Computed values

vdW-DF-cx gives an orthorhombic Ti3Nb(010) slab in Amm2, no. 38 (6.3 Å thin film) a density of states within about 0.2 eV of the Fermi level of 1.759 states/eV per atom. r²SCAN gives a neutral Sc vacancy defect (v_Sc) (10-fold site) in triclinic Sc3Si5 in P1, no. 1 (supercell of 32 atoms) a mean outward shift of the defect site's first shell of neighbours of -0.067 Å and a largest shift of a host atom of 0.158 Å. r²SCAN predicts that the (010) surface of InAl2Sb3 in Cc (13.3 Å film) has a surface energy of 0.55 J/m². rev-vdW-DF2 gives a neutral At vacancy defect (v_At) in cubic silver astatide in F-43m, no. 216 (At-rich limit, 32-atom supercell) (remark: doubtful: it includes the strain energy of another functional's geometry) a defect formation energy of 1.54 eV. GAM gives Sn at the P position (Sn_P) (site 1 of 2) in orthorhombic zinc diphosphide in Pna2_1, no. 33 (1 out of 16) (remark: doubtful) a net spin moment of the cell of 0.107 μB and a largest spin moment on one atom of 0.026 μB. r²SCAN gives a tetragonal VCu2(101) slab in I4/mmm, no. 139 (9.8 Å thin film) a surface energy of 2.26 J/m². r²SCAN+rVV10 predicts that monoclinic CaSnZnCdO4 in Pm, no. 6 (remark: doubtful: it includes the strain energy of another functional's geometry) has an energy of formation of -1.81 eV per atom. N12 gives the (100) surface of CaPt3Si in I4mm (4.0 Å film) (remark: doubtful) a density of states within about 0.2 eV of the Fermi level of 0.205 states/eV per atom. HSE03 predicts that Nb4MoSi3 in C2/c has a density of states within about 0.4 eV of the Fermi level of 0.495 states/eV per atom. r²SCAN+D3(BJ)-ATM+SOC predicts that Ag at the Zn position (Ag_Zn) in cubic CaScZn4 in F-43m, no. 216 (1 out of 16) has a substitution energy of 0.23 eV. r²SCAN+rVV10 predicts that orthorhombic HfTa2Co4Ge2Si2 in Immm, no. 71 (remark: doubtful: it includes the strain energy of another functional's geometry) has an energy of formation of -0.55 eV per atom. r²SCAN gives a rhombohedral hafnium indium carbide(11-20) slab in R3m, no. 160 (4.9 Å thin film) a surface energy of 2.25 J/m².